## elemental silicon-I, (Cr_i + C_Si) complex, charge 0, Cs symmetry
HSE06 at r²SCAN's lattice results
remark: further local modes may be missing
mean distance from C to 3 Si neighbours (for the defect's C, 64-site cell, one k-point): 1.937 Å